DFT (LDA) gives Ta$_{2}$NbC$_{3}$ (#71) (under +3.6% shear between [100] and [010]) a D(E) averaged from about 0.2 eV below to about 0.2 eV above E$_{F}$ of 0.308 states/eV per atom, an E(ε) − E(0) of 7.869 meV per atom and a shear stress of 6.601 GPa.

WC gives Co$_{2}$NiSi$_{6}$ (#139) (uniaxial [110] strain of +1%) a D(E) averaged from about 0.2 eV below to about 0.2 eV above E$_{F}$ of 0.255 states/eV per atom.

DFT (PBEsol) gives CrPt$_{2}$CoO$_{4}$ (#12) ((001)-plane biaxial strain: +1.5%, cell clamped out of plane) (remark: doubtful) a D(E) averaged from about 0.2 eV below to about 0.2 eV above E$_{F}$ of 0.218 states/eV per atom, a spin polarisation of the electronic states near the Fermi level of -2.13 %, a maximum local spin moment of 2.669 μ_B and an E(ε) − E(0) of 8.894 meV per atom.

DFT (PBEsol) predicts that RuCu2Al (Fm-3m) has a D(E) averaged from about 0.2 eV below to about 0.2 eV above E$_{F}$ of 0.595 states/eV per atom, a mean Fermi velocity ⟨v$_{F}$⟩ of 3.801 10⁵ m/s, an elastic stiffness constant C$_{11}$ of 180.7 GPa, an elastic stiffness constant C$_{12}$ of 194.1 GPa, an elastic stiffness constant C$_{44}$ of 110.0 GPa and an orientationally averaged unscreened plasma frequency of 4.819 eV.

TPSS gives Hf$_{4}$PtMg (#12) a D(E) averaged from about 0.2 eV below to about 0.2 eV above E$_{F}$ of 0.653 states/eV per atom.

DFT (PBE) gives HfVO$_{4}$ (#65) (uniaxial strain ∥ [001]: +2.25%, transverse dimensions constant) a D(E) averaged from about 0.2 eV below to about 0.2 eV above E$_{F}$ of 0.428 states/eV per atom, a spin polarisation of the electronic states near the Fermi level of 100 %, a maximum local spin moment of 1.035 μ_B, an E(ε) − E(0) of 7.035 meV per atom and a uniaxial normal stress (compression negative) of 8.707 GPa.

LDA+SOC gives WSnTe4 (P3m1) a D(E) averaged from about 0.2 eV below to about 0.2 eV above E$_{F}$ of 0.745 states/eV per atom.

DFT (PBEsol) predicts that Co4Ni3Cu (Pmmm) (+3% uniaxial strain along [010]) has a D(E) averaged from about 0.2 eV below to about 0.2 eV above E$_{F}$ of 1.103 states/eV per atom, a spin polarisation of the electronic states near the Fermi level of -71.11 % and a maximum local spin moment of 1.713 μ_B.

AM05 predicts that WMo$_{2}$ (#139) has a D(E) averaged from about 0.2 eV below to about 0.2 eV above E$_{F}$ of 0.572 states/eV per atom.

WC predicts that Heusler LuCu$_{2}$In (under +2.25% shear between [110] and [001]) has a D(E) averaged from about 0.2 eV below to about 0.2 eV above E$_{F}$ of 0.328 states/eV per atom and a mean Fermi velocity ⟨v$_{F}$⟩ of 7.149 10⁵ m/s.

WC gives carborundum (SiC) (#194) a D(E) averaged from about 0.2 eV below to about 0.2 eV above E$_{F}$ of 0.134 states/eV per atom and a relative energy vs. the R3m polymorph of 739.8 meV per atom.

DFT (PBEsol) predicts that In5Sn (C2/m) (+1.5% biaxial strain in the (010) plane, other dimensions held) has a D(E) averaged from about 0.2 eV below to about 0.2 eV above E$_{F}$ of 0.481 states/eV per atom, an E(ε) − E(0) of 3.374 meV per atom and a half-trace of the in-plane stress tensor (compression negative) of 1.331 GPa.

DFT (r2SCAN) gives WNb$_2$CN$_2$ (#6) a D(E) averaged from about 0.2 eV below to about 0.2 eV above E$_{F}$ of 0.172 states/eV per atom.

DFT (LDA) predicts that CoFe (#221) (uniaxial [111] strain of -2%) has a D(E) averaged from about 0.2 eV below to about 0.2 eV above E$_{F}$ of 0.842 states/eV per atom, a spin polarisation of the electronic states near the Fermi level of -68.17 %, a maximum local spin moment of 2.552 μ_B, an E(ε) − E(0) of 5.917 meV per atom and a uniaxial normal stress (compression negative) of -8.618 GPa. When unstrained CoFe (ordered CsCl type, Pm-3m) is measured, the ordered moment is 3.05 μB (for Fe, approximate).

DFT (PBE) predicts that HfZr$_{3}$CN$_{3}$ (#38) (uniaxial [001] strain of -1.2%) has a D(E) averaged from about 0.2 eV below to about 0.2 eV above E$_{F}$ of 0.270 states/eV per atom, an E(ε) − E(0) of 2.792 meV per atom and a uniaxial normal stress (compression negative) of -6.318 GPa.

rSCAN predicts that hcp metallic silver has a D(E) averaged from about 0.2 eV below to about 0.2 eV above E$_{F}$ of 0.274 states/eV per atom.

DFT (PBE) predicts that VHI (#194) (at 4 GPa) has a D(E) averaged from about 0.2 eV below to about 0.2 eV above E$_{F}$ of 1.129 states/eV per atom, a spin polarisation of the electronic states near the Fermi level of 100 % and a maximum local spin moment of 2.431 μ_B.

DFT (PBE) gives fcc elemental ruthenium a D(E) averaged from about 0.2 eV below to about 0.2 eV above E$_{F}$ of 1.050 states/eV per atom, a mean Fermi velocity ⟨v$_{F}$⟩ of 6.962 10⁵ m/s, a shear modulus (VRH average) of 191.4 GPa, a Hill Young's modulus E$_{H}$ of 478.6 GPa, an elastic stiffness constant C$_{11}$ of 488.2 GPa and an elastic stiffness constant C$_{12}$ of 235.0 GPa. In the lab, Ru (P63/mmc) shows a shear modulus of 172 GPa. In the lab, Ru (cph, P63/mmc) shows a Young's modulus of 417 GPa.

SCAN predicts that CaCuOSe (#47) (remark: doubtful) has a D(E) averaged from about 0.2 eV below to about 0.2 eV above E$_{F}$ of 0.227 states/eV per atom.

MS2 gives MgCd (#156) (remark: doubtful: the k-mesh, or the interpolation on it, may be too coarse) a D(E) averaged from about 0.2 eV below to about 0.2 eV above E$_{F}$ of 0.378 states/eV per atom.

DFT (PBEsol) predicts that ZrNbF6 (Fm-3m) (+3% biaxial strain in the (001) plane) has a D(E) averaged from about 0.2 eV below to about 0.2 eV above E$_{F}$ of 1.081 states/eV per atom, an E(ε) − E(0) of 23.83 meV per atom and a half-trace of the in-plane stress tensor (compression negative) of 7.072 GPa.

WC gives PbGa (#119) a D(E) averaged from about 0.2 eV below to about 0.2 eV above E$_{F}$ of 0.594 states/eV per atom and a mean Fermi velocity ⟨v$_{F}$⟩ of 10.20 10⁵ m/s.

DFT (PBE) gives Cd$_{3}$Ga (#166) a D(E) averaged from about 0.2 eV below to about 0.2 eV above E$_{F}$ of 0.359 states/eV per atom and a mean Fermi velocity ⟨v$_{F}$⟩ of 9.300 10⁵ m/s.

PW91 gives Li3Pd (I4/mmm) a D(E) averaged from about 0.2 eV below to about 0.2 eV above E$_{F}$ of 0.297 states/eV per atom.